Computed values

With r2SCAN+rVV10//rev-vdW-DF2, we obtain for Ir(CH2CHCH2)3 adsorbed on Ir(111) (remark: the same calculation in rev-vdW-DF2 missed its lab check) an adsorption energy (negative if bound) of -1.71 eV and a formation energy (against Ir(s), CH4(g) and H2(g)) of 10.11 eV.
Calculations on H2O/α-cristobalite SiO2(101) with 4.9 F nm⁻² (coverage 0.61 per nm², intact) with r2SCAN+rVV10 yield a shortest nonbonded distance from adsorbate O to surface Si of 3.16 Å and a largest change in O-H bond length on adsorption of 0.002 Å.
Calculations on W migration by the vacancy mechanism in NiAl (space group Pm-3m) (on Al's site, paired with a vacancy of Al) with DFT (r2SCAN) yield a Bader charge of W (in the lowest state) of 0.54 e, a magnetic moment of W (in the lowest state) of 0.0 μB, a relaxation volume (in the lowest state) of -2.0 Å³, a shortest W-Ni distance (in the lowest state) of 2.45 Å and a shortest W-Al distance (in the lowest state) of 2.90 Å.
With optB88-vdW//r2SCAN+rVV10, we obtain for tetrakis(dimethylamido)hafnium adsorbed on a full inhibitor layer of trimethoxy(propyl)silane (bound by Si(nPr)(OMe)3 + H* → SiC5H13O2* + CH4O; 2.5 per nm²), less one molecule per cell, on amorphous HfO2 with 6.7 OH per 100 Å² of surface (1.19 nm² cell) (remark: not checked against measurements; one patch of a glass that a learned potential made) a molecular adsorption energy (negative if bound) of -1.20 eV.
Calculations on Al3Y (space group P6_3/mmc) (0.2 at.% excess Y) with r2SCAN + dilute-defect thermodynamics (remark: this method missed its lab check on diffusion in compounds) yield an effective activation energy at 300 °C of diffusion by the Al vacancy, formation plus migration (along c) of 1.80 eV, an effective activation energy at 300 °C of diffusion by the Al antisite-vacancy pair, formation plus migration (along c) of 11.51 eV, an effective activation energy at 300 °C of diffusion by the Y antisite-vacancy pair, formation plus migration (along c) of 1.49 eV and an effective activation energy at 300 °C of diffusion by the Al interstitial, formation plus migration (along c) of 4.40 eV.
Calculations on the reaction ZnCl2* + TMEDA(g) → ZnCl2(TMEDA)* (TMEDA = tetramethylethylenediamine) at a top Zn atom (originally bonded to 3 O) on clean wurtzite ZnO(10-10) surface (1.34 nm² cell) with rev-vdW-DF2//r2SCAN+rVV10 (remark: not checked against measurements; a state may be metastable) yield a reaction energy of the ligand's uptake of -1.70 eV.
With DFT (r2SCAN), we obtain for the (114)[1-10] symmetric tilt grain boundary in C11b WSi2 (remark: not checked against measurements) a work of separation of 3.56 J/m².
With transition-state theory on rev-vdW-DF2//r2SCAN+rVV10, we obtain for the reaction MoO2Br2 → MoOBr2* + O* on Co (0001), bare (0.84 nm² cell, gas at 10 Pa) (remark: this method missed its lab check on sticking probabilities; from a constrained structure, not a true saddle; the adsorbed molecule has a nearly broken bond; the product can fall back, so it assumes a further step that takes 1 s; with estimated vibrations) a log10 of the net rate per site in s⁻¹, ignoring competing reactions (150 °C) of -6.4, a log10 of the net rate per site in s⁻¹, ignoring competing reactions (250 °C) of -5.2, a log10 of the net rate per site in s⁻¹, ignoring competing reactions (350 °C) of -4.4 and a log10 of the net rate per site in s⁻¹, ignoring competing reactions (450 °C) of -3.9.
Calculations on the reaction Ru(CO)3(PH3)(g) + e⁻ → Ru(CO)3⁻(g) + PH3⁺(g) + e⁻ with B2GP-PLYP-D3(BJ)//ωB97X-D3(BJ) (remark: not checked against measurements) yield a thermochemical threshold energy at 0 K of 9.47 eV.
With ωB97M-V/SMD//B3LYP-D4, we obtain for H3PO4-assisted hydrolysis of the Si–N bond in the silicon nitride cluster model Si(OH)3-NHSiH3 in aqueous solution (3 further explicit waters, etchant at 1 mol/L, associative path) (remark: this method missed its lab check) an electronic energy of the product complex relative to the separated reactants of -90.0 kJ/mol.
Calculations on H at a vacancy trap on the Ti sublattice of Ti2CN (space group I4_1/amd) with PBEsol on rescaled r2SCAN geometries (remark: not checked against measurements) yield a log10 of the vacancies per host atom needed to trap half of the H (100 °C) of -26.2, a log10 of the vacancies per host atom needed to trap half of the H (400 °C) of -14.6 and a log10 of the vacancies per host atom needed to trap half of the H (800 °C) of -9.3.
With hybrid DFT (HSE06), we obtain for near-interface oxygen vacancy in a-HfO2/a-InGa3Zn2O8 (6.3 Å into the amorphous InGa3Zn2O8 from interface 1, at a site bonded to 2 Ga + 1 In) (remark: one site in one model; this method missed its lab check) an isotropic Ga-69 hyperfine coupling of the atom with the most spin (charge state +1) of 1354.6 MHz.
With scalar-relativistic r2SCAN, we obtain for an isolated pair of neutral Fe and La atoms (lowest electronic state found, the interaction energy over the bare nuclei's repulsion) (remark: not checked against measurements) a screening function (0.7 Å apart) of 0.0216, a screening function (0.8 Å apart) of 0.0145 and a screening function (0.9 Å apart) of 0.00953.
With ωB97M-V/SMD//B3LYP-D4, we obtain for the aqueous cleavage of the Ga-N bond of Ga(OH)2(H2O)-NH2 (a cluster model of GaN) by HF (3 further explicit waters, etchant at 1 mol/L, a path on which the metal first binds the new group) (remark: this method missed its lab check; the metal has fewer neighbors than in many solids, so may react far more easily than its film; the metal may hold too few waters; ωB97M-V's barriers on metals are below measured ones) a Gibbs energy barrier at 25 °C (largest rise from the reactants or any minimum reached first) of 41.3 kJ/mol and a log10 of the Eyring rate per bond in s⁻¹ (25 °C, 1 mol/L of etchant) of 5.5.
With transition-state theory on rev-vdW-DF2//r2SCAN+rVV10 (no better than guessing on published processes), we obtain for the initial uptake of MoCl5 after the inhibitor butanoic acid (100 Pa; a full layer wherever it stays) on bare Mo(110) versus amorphous Si3N4 with 4.3 NH2 and 4.3 NH per nm² (precursor at 10 Pa) (remark: this method missed its lab check on sticking probabilities; first steps on ideal surfaces, not a film's selectivity; one patch of a glass that a learned potential made; the limits are for a further step that takes 1 s or no time; the slab has a lower form; this approach missed its lab check on selectivity; uptake on Si3N4 is rough) a lower limit of log10 of the uptake rate on Mo(110) over that on Si3N4 (250 °C) of 10.2 and a upper limit of log10 of the uptake rate on Mo(110) over that on Si3N4 (250 °C) of 19.5.
With r2SCAN with semicore states, we obtain for an O atom (bonded to 1 Ga and 3 Zn at 1.84 to 2.22 Å) in amorphous In-Ga-Zn-O (In:Ga:Zn = 1:1:4) (defect-free, quenched sample 2) (remark: such values missed their lab check; a learned potential made the glass) a quadrupole coupling C_Q of ¹⁷O of -3.41 MHz.
With r2SCAN+rVV10, we obtain for 5-atom Ni cluster on the Mo(110) surface (lowest flat-lying form) a shortest Ni-Ni distance within the cluster of 2.48 Å, a shortest distance to a surface Mo atom of 2.32 Å, a net Bader charge on the cluster of -1.68 e, a net Hirshfeld spin moment on the cluster of 0.0 μB and an adhesion energy against the free cluster frozen in this shape (positive if bound) of 15.32 eV.
With hybrid DFT (HSE06), we obtain for Mo-site Fe paired with a neighbouring S vacancy in free-standing ML 2H-MoS2 (remark: a charge is only barely stable; such values missed their lab check) a transition level above valence band (-1/-2) of 2.22 eV, a transition level below conduction band (-1/-2) of 0.00 eV and a transition level relative to the vacuum level (-1/-2) of -4.15 eV.
With transition-state theory on rev-vdW-DF2//r2SCAN+rVV10, we obtain for the reaction O-[C3H9Si]* + Hf(NMe2)4 → O-Hf(NMe2)3* + [C3H9Si]NMe2 (Hf(NMe2)4 = tetrakis(dimethylamido)hafnium) at a full inhibitor layer of (dimethylamino)trimethylsilane (bound by SiMe3(NMe2) + H* → SiC3H9* + C2H7N; 2.7 per nm²), less one molecule per cell, on amorphous MoO3 with 4.1 OH per nm² (a model of molybdenum's native oxide) (1.46 nm² cell, gas at 10 Pa) (remark: not checked against measurements; a structure isn't fully relaxed; from a constrained structure, not a true saddle; its electronic state is in doubt; may be too low, as electrons probably enter the slab's coarsely sampled conduction band; one patch of a glass that a learned potential made; with estimated vibrations) a log10 of the net rate per site in s⁻¹, ignoring competing reactions (150 °C) of -25.0, a log10 of the net rate per site in s⁻¹, ignoring competing reactions (250 °C) of -20.9 and a log10 of the net rate per site in s⁻¹, ignoring competing reactions (350 °C) of -18.1.
Calculations on an O atom (bonded to 3 Zr at 2.08 to 2.24 Å and 1 La at 2.34 Å; bonded to the added La; 4.6 Å into the monoclinic ZrO2(010) from the electrode's outer plane) at La on Zr's site (2.8 Å into the monoclinic ZrO2(010) from the electrode's outer plane) in a stack of monoclinic ZrO2(010) between TiN(001) electrodes with 5.5 more O per nm² with r2SCAN ΔSCF (remark: atoms' shifts narrowly missed their lab check; one small model of the interface; includes a wider rearrangement of the stack) yield a core-level O 1s binding-energy shift (relative to the same atom without the defect) of -0.32 eV.
Calculations on a Ga atom (bonded to 4 O; 3.71 Å from the defect) at interstitial H (charge +1; as a hydroxyl; nearest metals Ga at 2.6 Å, In at 2.6 Å, Ga at 2.7 Å, In at 2.8 Å and In at 3.0 Å) in amorphous In-Ga-Zn-O (In:Ga:Zn = 2:3:1) with LAK on r2SCAN geometries (remark: such values missed their lab check; a learned potential made the glass) yield a quadrupole coupling C_Q of ⁷¹Ga of 10.7 MHz.
With RPBE on r2SCAN+rVV10 geometries, we obtain for single Cu atom on freestanding 1H-MoS2 monolayer with two adjacent S vacancies in the top S layer (remark: not checked against measurements) a barrier to pass through the sheet from where it lands (from above) of 3.98 eV and a barrier to pass through the sheet from where it lands (from below) of 3.04 eV.
Calculations on a copper interstitial defect (Cu_{i}) in alpha-aluminum(III) oxide (space group R-3c) with DFT (r2SCAN) (remark: this charge state isn't settled) yield a Bader charge of the Cu atom (defect charge +3) of 1.34 e, a Bader charge of the Cu atom (defect charge +2) of 1.07 e, a Bader charge of the Cu atom (defect charge +1) of 0.55 e and a Bader charge of the Cu atom (defect charge -1) of -0.74 e.
Calculations on gaseous Rh(NH3) (name: amminerhodium) with ωB97M-V without VV10//ωB97X-D3(BJ) (remark: not checked against measurements) yield a mean static electronic polarizability of 9.39 Å³.
Calculations on an O atom (bonded to 2 In and 2 Zn; 3.83 Å from the defect) at interstitial H (charge -1; as a hydroxyl; nearest metals Zn at 2.4 Å, In at 2.5 Å, In at 2.5 Å, In at 2.6 Å and Ga at 2.9 Å) in reduced-density amorphous InGaZnO4 (ρ = 5.53 g cm⁻³) with DFT (r2SCAN) (remark: such values missed their lab check; a learned potential made the glass; it may ionize in a larger cell; metals trap two of the electrons, and in HSE06 such forms are almost never as stable as charge +1) yield a quadrupole coupling C_Q of ¹⁷O of 2.42 MHz and a field-gradient asymmetry η of 0.79.
Calculations on an O atom (of a hydroxyl; neighbours Zn at 2.09 Å (which has 4 O), In at 2.19 Å (6 O), In at 2.20 Å (6 O); H at 0.998 Å; 1.0 Å from the defect) at interstitial H (charge +1; as a hydroxyl; nearest metals In at 2.6 Å, Zn at 2.7 Å, In at 2.7 Å, In at 2.7 Å and In at 2.8 Å) in amorphous In-Ga-Zn oxide (In:Ga:Zn = 2:1:2) with r2SCAN ΔSCF (remark: a learned potential made the glass; without the cell's charged background, about 0.2 eV higher per unit of positive charge) yield a core-level O 1s binding-energy shift (relative to its element's mean in the defect-free film) of 1.10 eV.
Calculations on (cyclopentadienyl)tris(dimethylamido)zirconium adsorbed on amorphous Si3N4 with 4.3 NH2 and 4.3 NH per nm² (1.16 nm² cell) with rev-vdW-DF2//r2SCAN+rVV10 (remark: not checked against measurements; one patch of a glass that a learned potential made; the slab has a lower form) yield a molecular adsorption energy (negative if bound) of -0.97 eV.
Calculations on a shorted capacitor of tetragonal (P4mm) BaTiO3 (001) between IrO2-ended SrIrO3(001) electrodes (17 cation planes thick, ending in BaO, cubic perovskite SrIrO3 strained to fit the film, abrupt single-domain model, at the interface that the polarization points toward) with r2SCAN+rVV10 (remark: not checked against measurements) yield an areal density of contacts from the film's Ba to the electrode's Ir of 25.4 per nm², a shortest length of contacts from the film's Ba to the electrode's Ir of 3.38 Å, a mean length of contacts from the film's Ba to the electrode's Ir of 3.38 Å, an areal density of contacts from the film's Ba to the electrode's Sr of 6.4 per nm², a shortest length of contacts from the film's Ba to the electrode's Sr of 3.91 Å and a mean length of contacts from the film's Ba to the electrode's Sr of 3.91 Å.
With DFT (r2SCAN), we obtain for the 11 O atoms (those within 4 Å of the defect) at interstitial H (charge -1; as H on metal; nearest metals Zn at 1.6 Å, In at 2.2 Å, Ga at 2.2 Å, Ga at 3.3 Å and Zn at 3.6 Å) in amorphous In-Ga-Zn-O (In:Ga:Zn = 1:2:1) (remark: not checked against measurements; a learned potential made the glass; usually not the lowest form at this charge; includes a lasting rearrangement of the glass; without the cell's charged background, about 0.2 eV higher per unit of positive charge) a mean initial-state O 1s binding-energy shift (relative to the same atoms without the defect) of 0.15 eV.
With RPBE ΔSCF on r2SCAN+rVV10 geometries, we obtain for a surface Ru atom (bonded to 9 Ru, and to 2 C and Ru of the adsorbate; 0.2 Å above the adsorbate-free surface's top heavy atom) beside reacted tricarbonyl(2,3-dimethylbutadiene)ruthenium (split into C8H10O2Ru (on Ru) and CO (on Ru)) on bare (0001)-oriented ruthenium surface (coverage 0.99 per nm²) (remark: its lab check passed, but had no case like this; other products may be lower) a core-level Ru 3d5/2 binding energy (from the Fermi level, calibrated to one measured line) of 279.83 eV and a core-level Ru 3d5/2 binding-energy shift (relative to the substrate's own line) of -0.17 eV.
Calculations on gaseous MoCl2(OMe) (name: dichloro(methoxo)molybdenum) with ωB97M-V//ωB97X-D3(BJ) (remark: not checked against measurements) yield a vertical ionization energy of 8.76 eV, an adiabatic ionization energy of 8.07 eV, a vertical electron affinity of 1.12 eV, an adiabatic electron affinity of 1.72 eV and an anion vertical detachment energy of 2.64 eV.
Calculations on the gas-phase reaction Zn(iPrCp)2 → Zn(iPrCp) + iPrCp with PBE0-D3(BJ) (remark: not checked against measurements) yield a bond dissociation enthalpy at 298 K of 241.7 kJ/mol and a reaction entropy at 298 K and 1 bar of 218 J/(mol K).